Calculated properties

Ti(10-11) with a BiOCl(001) overlayer by r2SCAN+rVV10 (remark: an idealized interface; this method failed its lab check) => inverse interfacial capacitance density at fixed ionic positions 0.7 m²/F, EOT adder in the frozen-ion approximation 0.2 Å
Cu(111) with a CaF2(111) overlayer by r2SCAN+rVV10 (remark: an idealized interface; this method failed its lab check) => inverse interfacial capacitance density at fixed ionic positions 1.8 m²/F, EOT adder in the frozen-ion approximation 0.6 Å
single-layer MoTe2 with a Ca(OH)2(0001) overlayer by r2SCAN+rVV10 (remark: an idealized interface; this method failed its lab check) => inverse interfacial capacitance density at fixed ionic positions 7.7 m²/F, EOT adder in the frozen-ion approximation 2.6 Å
Ti(0001) with a ferroelectric orthorhombic ZrO2(210) overlayer by r2SCAN+rVV10 (remark: an idealized interface; this method failed its lab check) => inverse interfacial capacitance density at fixed ionic positions -3.8 m²/F, EOT adder in the frozen-ion approximation -1.3 Å
Ni(111) with a MgO(100) overlayer by r2SCAN+rVV10 (remark: an idealized interface; this method failed its lab check) => inverse interfacial capacitance density at fixed ionic positions -1.1 m²/F, EOT adder in the frozen-ion approximation -0.4 Å
Fm-3m SrF2(111) on monolayer MoTe2 by r2SCAN+rVV10 (remark: an idealized interface; this method failed its lab check) => inverse interfacial capacitance density at fixed ionic positions 9.5 m²/F, EOT adder in the frozen-ion approximation 3.3 Å
Pt(110) with a La2Zr2O7(110) overlayer by r2SCAN+rVV10 (remark: an idealized interface; this method failed its lab check) => inverse interfacial capacitance density at fixed ionic positions 3.5 m²/F, EOT adder in the frozen-ion approximation 1.2 Å
Au(110) with a LaYO3(100) overlayer by r2SCAN+rVV10 (remark: an idealized interface; this method failed its lab check) => inverse interfacial capacitance density at fixed ionic positions 0.9 m²/F, EOT adder in the frozen-ion approximation 0.3 Å
Mo(110) with a La2Zr2O7(110) overlayer by r2SCAN+rVV10 (remark: an idealized interface; this method failed its lab check) => inverse interfacial capacitance density at fixed ionic positions 2.2 m²/F, EOT adder in the frozen-ion approximation 0.8 Å
single-layer MoS2 with a trigonal GeO2(10-10) overlayer by r2SCAN+rVV10 (remark: an idealized interface; this method failed its lab check) => inverse interfacial capacitance density at fixed ionic positions 8.9 m²/F, EOT adder in the frozen-ion approximation 3.1 Å
Mo(110) with a cubic ZrO2(110) overlayer by r2SCAN+rVV10 (remark: an idealized interface; this method failed its lab check) => inverse interfacial capacitance density at fixed ionic positions -1.7 m²/F, EOT adder in the frozen-ion approximation -0.6 Å
TiAl(101) with a rhombohedral Ga2O3(0001) overlayer by r2SCAN+rVV10 (remark: carriers leaked into the film; an idealized interface; this method failed its lab check) => inverse interfacial capacitance density at fixed ionic positions -0.6 m²/F, EOT adder in the frozen-ion approximation -0.2 Å
Aea2 Si2CN4(100) on Im-3m Nb(100) by r2SCAN+rVV10 (remark: an idealized interface; this method failed its lab check) => inverse interfacial capacitance density at fixed ionic positions -3.1 m²/F, EOT adder in the frozen-ion approximation -1.1 Å
Al(110) with a c-BN(110) overlayer by r2SCAN+rVV10 (remark: an idealized interface; this method failed its lab check) => inverse interfacial capacitance density at fixed ionic positions -1.0 m²/F, EOT adder in the frozen-ion approximation -0.3 Å
Ge(001) with a GeO2 overlayer by r2SCAN+rVV10 (remark: an idealized interface; not checked against measurements) => inverse interfacial capacitance density at fixed ionic positions 0.3 m²/F, EOT adder in the frozen-ion approximation 0.1 Å
Rh(111) with a Si2CN4(100) overlayer by r2SCAN+rVV10 (remark: an idealized interface; this method failed its lab check) => inverse interfacial capacitance density at fixed ionic positions -3.0 m²/F, EOT adder in the frozen-ion approximation -1.0 Å